Calculated properties

compound; space group; system; functional; average DOS within approximately ±0.4 eV of the Fermi level [states/eV per atom]
TaNb2N3 (tantalum niobium nitride); P-6m2, hexagonal; niobium-site vanadium, under +1.5% of biaxial strain in the (0001) plane, 1 in 8; GGA-PBEsol; 0.163